- FePt2Ni (space group P4/mmm), (110) surface, 3.8 Å film: MACE-MPA-0 (machine-learned potential) specific surface energy 2.0 J/m2
- monoclinic ZrO2 (space group P21/c), (001) surface, 5.3 Å film: GGA-PBE (remark: doubtful: the cells may differ in a second way, such as a distortion that only some of them made, so their differences needn't come from the stated change) specific surface energy 1.0 J/m2; vs measured: ZrO2 (monoclinic, P21/c): mean surface energy 1.9 J/m² (surface enthalpy, derived from calorimetric data)
- Ca₂As (space group I4/mmm), (100) surface, slab thickness = 4.6 Å: SevenNet-l3i5+D3(BJ) (machine-learned potential) specific surface energy 0.4 J/m2
- ScInN₂ (space group R3̄m), (101̄0) surface, slab thickness = 4.7 Å: GGA-PBEsol specific surface energy 2.5 J/m2
- AlIn₂Ga₃As₆ (space group P31m), (101̄0) surface, slab thickness = 6.1 Å: GGA-PBEsol specific surface energy 0.6 J/m2
- B1 cadmium monosulfide, (110) surface, slab thickness = 9.5 Å: GGA-PBEsol specific surface energy 0.7 J/m2
- Co2NiSi6 (space group I4/mmm), (100) surface, 5.7 Å film: GGA-PBEsol (remark: doubtful: it includes the strain energy of another functional's geometry) specific surface energy 1.9 J/m2
- hafnium(IV) oxide (HfO₂) (space group P4₂/nmc), (100) surface, slab thickness = 10.8 Å: PW91 (remark: doubtful: it includes the strain energy of another functional's geometry) specific surface energy 1.1 J/m2
- InGaAlP3 (space group Imm2), (010) surface, 4.0 Å film: BLYP+D3 (remark: doubtful: it includes the strain energy of another functional's geometry) specific surface energy 0.8 J/m2
- In₆Al (space group C2/m), (100) surface, slab thickness = 17.5 Å: PW91 (remark: doubtful: it includes the strain energy of another functional's geometry) specific surface energy 0.3 J/m2
- beta-Ag2Te (space group P21/c), (010) surface, 4.4 Å film: MACE-MPA-0 (machine-learned potential) specific surface energy 0.2 J/m2
- ZrPtSi (space group Pnma), (001) surface, slab thickness = 15.1 Å: GGA-PBEsol specific surface energy 2.6 J/m2